Simulation summary

compound & symmetry & case & method & remark & relative decrease in lattice thermal conductivity κ$_L$ at 300 K [%] & extra thermal resistivity at T = 300 K [m K/kW] \\
\hline
3C-SiC & F-43m & H on C's site, neutral, 1 unpaired electron, H relaxed off the site, 1e20 defects/cm³ & PBEsol (partly with r2SCAN force constants) + T-matrix and Boltzmann transport & the same calculation in r2SCAN missed its lab check; leaves out scattering by the defect's spin or reorientation; may not be converged in the phonon mesh; from a small supercell, whose images affect the defect strongly & 64 & 3.7 \\
diamond-cubic Ge & Fd-3m & Bi on Ge's site, charge +1, no free-carrier scattering, 1e20 defects/cm³ & PBEsol (partly with r2SCAN force constants) + T-matrix and Boltzmann transport & the same calculation in r2SCAN missed its lab check on dopants that give free carriers; the host's gap nearly or wholly closes in this functional & 38 & 12 \\
wurtzite AlN & P63mc & interstitial B, charge +1, no free-carrier scattering, 1e20 defects/cm³, averaged over directions & PBEsol (partly with r2SCAN force constants) + T-matrix and Boltzmann transport & the same calculation in r2SCAN missed its lab check on dopants that give free carriers; the defect's scattering is probably a little low & 54 & 3.8 \\
alpha-aluminium oxide & R$\bar{3}$c, #167 & beryllium on the aluminum site, q = +3, Be relaxed off-site, no electron–phonon scattering, defect density 1e20 cm⁻³, isotropic average & HSE06 (partly with r2SCAN force constants) + T-matrix and Boltzmann transport & the same calculation in r2SCAN missed its lab check on dopants that give free carriers; the defect's scattering is probably a little low & 25 & 9.1 \\
cubic aluminum monophosphide & - & vacancy on the P sublattice, net charge +3 per defect, number density 1 x 10^20/cm^3, scattering by free charge carriers excluded & HSE06 (partly with r2SCAN force constants) + T-matrix and Boltzmann transport & the same calculation in r2SCAN missed its lab check on dopants that give free carriers; the defect's scattering is probably a little low; a lower structure may have been missed; this charge state may not be the stable one & 66 & 18 \\